First-principles data

Within DFT (PBEsol), substitutional Rh (Ta site) at the 1/2⟨111⟩ dislocation of screw character in Ta (space group Im-3m, No. 229) (b = 1/2⟨111⟩, line direction ⟨111⟩, defect spacing of 8.5 Å along the line) is found to have a nearest-neighbor distance of Rh at the dislocation core of 2.75 angstrom, a net charge of Rh at the dislocation core from Löwdin population analysis of 0.26 e, a core-centre distance of the minimum-energy site of 5.8 angstrom and an excess Voronoi volume of the lowest-energy site, evaluated in the undecorated dislocation core of -0.3 %.